LDA predicts that ordered Cd<sub>0.2</sub>Hg<sub>0.8</sub>Se<sub>0.3</sub>S<sub>0.5</sub>Te<sub>0.2</sub> [C2, monoclinic] (remark: doubtful: it includes the strain energy of another functional's geometry) has a ΔH<sub>f</sub> of -0.25 eV/atom.
HSE predicts that ordered MgSe<sub>0.6</sub>S<sub>0.2</sub>Te<sub>0.2</sub> [Cm, monoclinic] has a ΔH<sub>f</sub> of -1.31 eV/atom.